DFT-r2SCAN predicts that LaSi5 [C2/m] has a formation energy of -0.16 eV/atom.

DFT-r2SCAN gives Ni3P4Th2 [P-4m2] a calculated bandgap energy of 0.00 eV.

r2SCAN+rVV10 predicts that the In2SeTe2 (010) surface [Cc] has an ionization energy of 5.53 eV.

r2SCAN+rVV10 predicts that the As16S17 (10-2) surface [P2] has a surface formation energy of 0.16 J m⁻².

DFT-r2SCAN gives MoTc2V8 [C2/m] a crystallographic density D_x of 7.80 g/cc, an energy relative to competing phases of 3 meV atom⁻¹, a cohesive energy of the solid of 5.30 eV/atom and a N(E_F) of 0.91 per eV per atom.

r2SCAN+U gives F3V [R-3c] a formation energy of -3.19 eV/atom. When it is measured, the formation enthalpy is -319 kcal/mol (298 K).

r2SCAN+U predicts that CsI3Mg [P6_3/mmc] has a crystallographic density D_x of 4.25 g/cc and an energy relative to competing phases of -8 meV atom⁻¹.

DFT-r2SCAN predicts that In5Mg3 [I4/mmm] has a volume per atom of 23.5 Å3/atom.

r2SCAN+U gives O7V2Y2 [P-1] a crystallographic density D_x of 4.07 g/cc and an energy relative to competing phases of 79 meV atom⁻¹.

DFT-HSE06 predicts that Gd2Ti2O7 [Fd-3m] has a HSE06 mean altermagnetic band splitting of 0.0227 eV.

DFT-r2SCAN predicts that AuLaSn2 [P2_1/m] has a modulus of rigidity (G) of 31 GPa and an E of 79 GPa.

DFT-r2SCAN gives ScPd2Sn2 [Pmmn] (temperature: 1270, phases: melt) a ρ_liq (1270 K, AIMD) of 7.50 g/cc, an average diffusion constant of atoms in the liquid at T = 1270 K by ab initio MD of 1.8 10⁻⁵ cm²/s and a N(E_F) (liquid, 1270 K, AIMD) of 0.50 per eV and atom.

DFT-r2SCAN gives Pd3Th [Pm-3m] (temperature: 300) (remark: without scattering by electrons; metallic, and in good metals electrons carry most of the heat; the lattice part leaves out scattering by electrons, so may be too high) a phonon thermal conductivity κ_ph in the direction where it is highest, from the Boltzmann equation with r2SCAN at 300 K of 4.61 W/(m·K), a direction-averaged phonon thermal conductivity of the isotopically pure crystal at 300 K from the Boltzmann transport equation with r2SCAN of 4.78 W/(m·K), a κ_L along a at 300 K (BTE, r2SCAN) of 4.61 W/(m·K), a lattice thermal cond. κ_latt ∥ b (T = 300 K, r2SCAN, Boltzmann eq.) of 4.61 W/(m·K) and a c-axis phonon thermal conductivity κ_ph at T = 300 K (Boltzmann transport equation, r²SCAN meta-GGA) of 4.61 W/(m·K).

r2SCAN+rVV10 gives rock-salt CaS [Fm-3m] a crystallographic density D_x of 2.62 g/cc, an energy relative to competing phases of -400 meV atom⁻¹ and a cohesive energy of the solid of 5.13 eV/atom. In experiments on CaS (Fm-3m), the density is 2.58 g/cm³ (oldhamite, specific gravity) and the cohesive energy is 925 kJ/mol (heats of formation).

DFT-r2SCAN gives Hf2Ti3Ge4 [P21/c] a bulk modulus of 145 GPa.

DFT-r2SCAN gives Ho6Mn23 [Fm-3m] a crystallographic density D_x of 7.32 g/cc, an energy relative to competing phases of -35 meV atom⁻¹ and a N(E_F) of 0.42 per eV per atom.

DFT-r2SCAN predicts that the (0001) surface of Cu3In [P63/mmc] has a surface formation energy of 1.18 J m⁻².

r2SCAN+U gives BaTi6O13 [P-1] a crystallographic density D_x of 4.55 g/cc and an energy relative to competing phases of 1 meV atom⁻¹.

DFT-r2SCAN gives Fe3Ir5 [Cmmm] a modulus of rigidity (G) of 140 GPa and an E of 360 GPa.

DFT-HSE06 predicts that Cu2HgS2Se2Si [C2] has a calculated bandgap energy of 1.20 eV.

DFT-PBEsol predicts that the GaMg (210) surface [I4_1/a] has a surface formation energy of 0.74 J m⁻².

DFT-r2SCAN predicts that the Rb2S2 (11-20) surface [P-62m] has a surface formation energy of 0.24 J m⁻².

DFT-r2SCAN predicts that BiO2Y2 [I4/mmm] has a bulk modulus of 76 GPa.

DFT-r2SCAN gives Ir2B3 [P63/mmc] a modulus of rigidity (G) of 112 GPa and an E of 298 GPa.